Simulation summary

Sn3WTe5 (space group Pc) by the study of doping limits (r²SCAN+rVV10, against HSE06's band edges) -> n-type doping limit below the conduction-band bottom 0.46 eV
V2O5 (space group P4/nmm) by r²SCAN+U -> net moment 0.00 μB per atom
HgBaPF (space group #129) by r²SCAN+rVV10 -> volume 22.0 Å³ per atom
Sn₃Si₂Te₆ (space group #167) by DFT-HSE06 -> net moment 0.00 μB per atom
PbY2O5 (space group Pnma) by DFT-r2SCAN -> energy of formation -2.75 eV per atom
SnAg₂TeSe₂ (space group #36), no spin by r²SCAN+rVV10 -> density 5.89 g/cm³, cohesive energy 3.15 eV/atom
RaNbO3 (space group Cmcm), no spin by r²SCAN+rVV10 -> volume 14.4 Å³ per atom
WCoSr₂O₆ (space group #14) by r²SCAN+U -> density 6.83 g/cm³, energy above competing phases -39 meV/atom
IrBa₂O₆ (space group #225) by DFT-r2SCAN -> shear modulus 24 GPa, Young's modulus 63 GPa
NbSc₆Te₇Br₇ (space group #5) by r²SCAN+D4 -> computed band gap 0.37 eV
AlFeLi₂O₄ (space group #7) by r²SCAN+U -> bulk modulus 93 GPa
BiGe7O15F (space group P1), (-111) surface by DFT-r2SCAN -> surface energy 0.67 J/m²
GaZrSc₂ (space group #164) by DFT-r2SCAN (remark: the magnetic order is undecided) -> largest atomic moment 0.44 μB, magnetisation 0.12 T, size of the spin polarisation at Fermi level 56 %, lead of parallel spins over the best other order 0.0 meV per magnetic atom
MnNiF₈ (space group #44) by r²SCAN+rVV10 -> volume 10.7 Å³ per atom
IrY₂O₆ (space group #14), (10-2)-oriented surface by DFT-r2SCAN -> ionization potential 6.49 eV
AcLi₆Sb₃ (space group #166) by r²SCAN+rVV10 -> energy of formation -0.90 eV per atom
MgEu₄C₃P₂ (space group #62), (010)-oriented surface by DFT-r2SCAN (remark: on (010), with the saddle 0.48 eV below the gas) -> barrier to splitting gaseous NH3 in r2SCAN 0.00 eV
Mo₃Mg₂Cs₂O₁₂ (space group #198) by DFT-r2SCAN -> net moment 0.00 μB per atom
Nb₈Na₂₃O₃₂ (space group #1) by DFT-r2SCAN (remark: the magnetic order is undecided) -> net moment 0.02 μB per atom
anti-NiAs-type RhB, (10-13)-oriented surface by r²SCAN+rVV10 -> work function 4.82 eV
ordered TlGaSe₁.₅S₀.₅ (space group #42) by DFT-r2SCAN -> volume 26.1 Å³ per atom
CdRa₂O₃ (space group #62), (011)-oriented surface by HSE06, as a correction to r²SCAN+rVV10 (remark: about 1.0 eV less on a face of like energy) -> ionisation energy by HSE06 4.49 eV, electron affinity by HSE06 at the most stable face 1.53 eV
Ta₄Cu₂O₁₁ (space group #15) by DFT-r2SCAN -> shear modulus 47 GPa, Young's modulus 130 GPa
HfS₂ (space group #186) by G0W0@r²SCAN (with r²SCAN's spin-orbit coupling added) -> computed least direct gap by G0W0 with spin-orbit coupling 3.20 eV, computed excess of the least direct gap over the band gap by G0W0 with spin-orbit coupling 0.77 eV
ordered IrTe₁.₅Se₁.₅ (space group #31), (010)-oriented surface by r²SCAN+rVV10 -> surface energy 0.85 J/m²
HfFeTe (space group #216) by DFT-r2SCAN -> bulk modulus 155 GPa
Bi₃Zr₂Sc₃ (space group #193) by r²SCAN+rVV10 -> volume 23.9 Å³ per atom
Pr2Ni2Br (space group P63/mmc) by r²SCAN+rVV10 -> energy of formation -0.85 eV per atom
Hf₄Sc₃N₈ (space group #12) by DFT-r2SCAN -> energy of formation -1.96 eV per atom
ordered Na₀.₅Li₀.₅MgZn₂GaO₅ (space group #4) by DFT-r2SCAN -> net moment 0.00 μB per atom
TlIn₂B₃O₉ (space group #15) by r²SCAN+rVV10 -> volume 10.7 Å³ per atom
Ni₈Co₂Ge (space group #12) by DFT-r2SCAN -> shear modulus 89 GPa, Young's modulus 235 GPa